Simulation summary

* polar orthorhombic Hf0.5Zr0.5O2 with Ce substituting for 6.25% of the cations, (111) layer, +1% biaxial strain, one quasi-random Hf15Zr15Ce2O64 structure, lowest polarization-inversion path found with no constraint on the path, 32 formula units: PBEsol (remark: not checked against measurements; its saddle is one of uniform reversal) ΔE_sw (switching barrier) 41.1 meV per formula unit